DFT results

beta-Ga2O3 in C2/m, Fe on Ga's site next to interstitial H, charge +1, spin 5/2, on the Ga site with 6 O at a mean 2.00 Å, about Cs symmetry, nucleus: Ga with 4 O at 1.83 to 1.85 Å, 3.31 Å from the atom with the most spin, mean of 2 alike by DFT-HSE06 (remark: the isotropic part lacks core polarization) -> gallium-69 contact hyperfine constant 5.84 MHz, dipolar hyperfine coupling T(⁶⁹Ga) (A∥ = A_iso + 2T) 0.85 MHz
zinc blende gallium arsenide, nitrogen on the arsenic site neighboring the arsenic vacancy, charge 0, spin 1/2, about C1 symmetry, nucleus: Ga with 3 As at 2.49 to 2.60 Å and 1 Ga at 2.90 Å, 4.12 Å from the atom with the most spin by DD-PBE0 on HSE06 geometries (remark: this charge is never the stable one; the isotropic part lacks core polarization) -> gallium-69 contact hyperfine constant 279 MHz, dipolar hyperfine coupling T(⁶⁹Ga) (A∥ = A_iso + 2T) 6.25 MHz
wurtzite GaN in P63mc, vacancy of N next to interstitial H, charge +1, spin 1/2, about Cs symmetry, nucleus: Ga with 1 H at 1.79 Å and 3 N at 1.90 to 1.93 Å, 3.43 Å from the atom with the most spin by PBEsol on HSE06 geometries (remark: this charge is never the stable one; the isotropic part lacks core polarization) -> gallium-69 contact hyperfine constant 70.1 MHz, dipolar hyperfine coupling T(⁶⁹Ga) (A∥ = A_iso + 2T) 6.29 MHz
InGaZnO4 (IGZO) in P2/m, no. 10, tungsten on the indium site neighboring the indium vacancy, Ga and Zn ordered in rows, charge +2, spin 1, on the In site with 6 O at a mean 2.19 Å and the In site with 6 O at a mean 2.19 Å, about C2 symmetry, nucleus: Ga with 5 O at 1.87 to 2.21 Å, 3.83 Å from the atom with the most spin, mean of 2 alike by DD-PBE0 on HSE06 geometries (remark: the isotropic part lacks core polarization) -> gallium-69 contact hyperfine constant -3.17 MHz, dipolar hyperfine coupling T(⁶⁹Ga) (A∥ = A_iso + 2T) 0.19 MHz